{"compound": "gas-phase dissociative ionization e⁻ + SiHEt2 → SiEt2 + H⁺ + 2 e⁻", "method": "ωB97M-V//ωB97X-D3(BJ)", "remark": "not checked against measurements", "0 K thermochemical threshold energy [eV]": 16.12}
{"compound": "gas-phase ion-pair formation e⁻ + Ni(OH)(Me-amd) → Ni(OH)⁺ + Me-amd⁻ + e⁻", "system": "Me-amd: N,N'-dimethylacetamidinato", "method": "r2SCAN-D4//ωB97X-D3(BJ)", "remark": "not checked against measurements", "0 K thermochemical threshold energy [eV]": 10.51}
{"compound": "dissociative electron attachment to gas-phase CHI2 yielding I⁻ and CHI", "method": "PBE0-D3(BJ)//ωB97X-D3(BJ)", "remark": "not checked against measurements; a ground state's spin is unsure", "0 K thermochemical threshold energy [eV]": -0.22}
{"compound": "the gas-phase dissociative ionization e⁻ + TiF4(NMe3) → TiF3(NMe3)⁺ + F + 2 e⁻", "method": "PBE0-D3(BJ)//ωB97X-D3(BJ)", "remark": "not checked against measurements", "0 K thermochemical threshold energy [eV]": 11.89}
{"compound": "gas-phase dissociative electron attachment e⁻ + MoOCl(OMe) → MoOCl + OCH3⁻", "method": "B2GP-PLYP-D3(BJ)//ωB97X-D3(BJ)", "remark": "not checked against measurements", "0 K thermochemical threshold energy [eV]": 2.71}
{"compound": "the gas-phase dissociative ionization e⁻ + AlHPh → AlPh + H⁺ + 2 e⁻", "method": "r2SCAN-D4//ωB97X-D3(BJ)", "remark": "not checked against measurements", "0 K thermochemical threshold energy [eV]": 15.82}
{"compound": "the gas-phase dissociative electron attachment e⁻ + WO2(OMe)2 → WO(OMe)2⁻ + O", "method": "ωB97M-V//ωB97X-D3(BJ)", "remark": "not checked against measurements", "0 K thermochemical threshold energy [eV]": 6.27}
{"compound": "gas-phase ion-pair formation e⁻ + GaMe(vinyl) → Ga(vinyl)⁺ + CH3⁻ + e⁻", "method": "CCSD(T)//ωB97X-D3(BJ)", "remark": "not checked against measurements", "0 K thermochemical threshold energy [eV]": 9.27}
{"compound": "the gas-phase dissociative ionization e⁻ + TeCl(OEt) → TeCl⁺ + OEt + 2 e⁻", "method": "B2GP-PLYP-D3(BJ)//ωB97X-D3(BJ)", "remark": "not checked against measurements; a structure keeps a stray imaginary mode", "0 K thermochemical threshold energy [eV]": 11.07}
{"compound": "appearance of O⁺ from gaseous VO(NH2) under electron impact (co-products: V(NH2) + 2 e⁻)", "method": "B2GP-PLYP-D3(BJ)//ωB97X-D3(BJ)", "remark": "not checked against measurements", "0 K thermochemical threshold energy [eV]": 20.14}
{"compound": "gas-phase ion-pair formation e⁻ + AlCl3(NHMe2) → AlCl2(NHMe2)⁺ + Cl⁻ + e⁻", "method": "CCSD(T)//ωB97X-D3(BJ)", "remark": "not checked against measurements", "0 K thermochemical threshold energy [eV]": 7.73}
{"compound": "appearance of H⁺ from gaseous SeHCl under electron impact (co-products: SeCl + 2 e⁻)", "method": "B2GP-PLYP-D3(BJ)//ωB97X-D3(BJ)", "remark": "not checked against measurements", "0 K thermochemical threshold energy [eV]": 16.48}
{"compound": "gas-phase dissociative ionization e⁻ + SH(OMe) → S(OMe)⁺ + H + 2 e⁻", "method": "ωB97M-V//ωB97X-D3(BJ)", "remark": "not checked against measurements", "0 K thermochemical threshold energy [eV]": 12.15}
{"compound": "gas-phase dissociative ionization e⁻ + SiEtCl2 → SiEtCl⁺ + Cl + 2 e⁻", "method": "r2SCAN-D4//ωB97X-D3(BJ)", "remark": "not checked against measurements", "0 K thermochemical threshold energy [eV]": 11.79}
{"compound": "the gas-phase dissociative ionization e⁻ + TeH(SiH3) → Te(SiH3)⁺ + H + 2 e⁻", "method": "ωB97M-V//ωB97X-D3(BJ)", "remark": "not checked against measurements", "0 K thermochemical threshold energy [eV]": 11.21}
{"compound": "MoCl3⁺ + F + 2e⁻ channel in electron ionization of gaseous MoFCl3", "method": "ωB97M-V//ωB97X-D3(BJ)", "remark": "not checked against measurements", "0 K thermochemical threshold energy [eV]": 13.68}